With r²SCAN, we obtain for orthorhombic Ca1 Pd5 Si2 (space group Immm) an average QTAIM charge of Ca of 1.45 e, an average QTAIM charge of Pd of -0.58 e and an average QTAIM charge of Si of 0.72 e.
Calculations on monoclinic I4 K1 Li1 Sr1 (space group P2_1/m) with r²SCAN+rVV10 yield an average QTAIM charge of K of 0.85 e, an average QTAIM charge of Li of 0.88 e, an average QTAIM charge of Sr of 1.57 e and an average QTAIM charge of I of -0.82 e.
Calculations on C16H23N3O6 (space group P1) with r²SCAN+rVV10 yield an average QTAIM charge of C of 0.45 e, an average QTAIM charge of H of 0.13 e, an average QTAIM charge of O of -1.21 e and an average QTAIM charge of N of -1.01 e.
With r²SCAN, we obtain for orthorhombic Ca2 Cu1 Zn3 (space group Fmmm) an average QTAIM charge of Ca of 1.38 e, an average QTAIM charge of Cu of -0.81 e and an average QTAIM charge of Zn of -0.65 e.
With r²SCAN+rVV10, we obtain for orthorhombic Au1 Ba2 Pa1 S5 (space group Cmc2_1) an average QTAIM charge of Ba of 1.48 e, an average QTAIM charge of Au of 0.03 e, an average QTAIM charge of Pa of 2.30 e and an average QTAIM charge of S of -1.06 e.
Calculations on hcp technetium with r²SCAN yield an average QTAIM charge of Tc of 0.00 e.
With r²SCAN+rVV10, we obtain for tetragonal Bi1 F1 Pb1 S2 (space group P4/nmm) an average QTAIM charge of Pb of 1.41 e, an average QTAIM charge of Bi of 1.31 e, an average QTAIM charge of S of -0.96 e and an average QTAIM charge of F of -0.80 e.
With r²SCAN, we obtain for tetragonal As4 Cu1 Ir3 La2 (space group P-4m2) an average QTAIM charge of La of 1.61 e, an average QTAIM charge of Ir of -0.81 e, an average QTAIM charge of Cu of 0.13 e and an average QTAIM charge of As of -0.23 e.